intermetallic Fe₄Ir₂GaSn in P4̄m2 by MVS => total magnetic moment per atom 1.53 Bohr magnetons per atom
Mg₂Hf₂SbAs in Cmcm by r²SCAN => volume per atom 21.6 Å³ per atom
strontium titanium platinum oxide (Sr₂TiPtO₆) in P4/mbm by r²SCANh (remark: doubtful: it includes the strain energy of another functional's geometry) => configurational energy (I4/m ordering taken as zero) 19.29 meV atom⁻¹
intermetallic Co₂AgCu₂ in I4mm by EAM (force field) (remark: without LO-TO splitting) => highest phonon wavenumber at q = 0 (without LO–TO splitting) 272 cm^-1
cobalt nickel palladium germanide (CoNi₂PdGe₄) in Pm by GGA-PBEsol => density 8.700 g cm⁻³, nearest-neighbor distance averaged over all atoms 2.349 Å, lattice constant a 5.397 Å, lattice constant b 3.424 Å, lattice constant c 5.922 Å, angle β between the conventional lattice vectors a and c 90.43 deg
SrRhO6Br in P312 by LDA => calculated minimum vertical band gap 0.769 eV
CsSbN₂ in Fd3̄m by TASK => electron effective mass m* 0.15 m_0
ilmenite-type zinc metasilicate in R3̄, biaxial ε_∥ = +1%, (101̄0) plane by GGA-PBEsol (remark: doubtful) => harmonic mean of the directional hole effective masses 1.886 m_0